DFT results

| Crystal | System | Functional | Q_Bader(Al), mean [e] | Q_Bader(Hf), mean [e] | Q_Bader(Zr), mean [e] | Q_Bader(Ta), mean [e] | Q_Bader(O), mean [e] |
|---|---|---|---|---|---|---|---|
| Al-Ta co-doped Pbcn Hf0.5Zr0.5O2 (6.25 cat.% Al, 6.25 cat.% Ta) | 0 GPa, Hf14Zr14Al2Ta2O64 quasirandom supercell, single configuration | r2SCAN+rVV10 | 2.60 | 2.73 | 2.70 | 3.05 | -1.37 |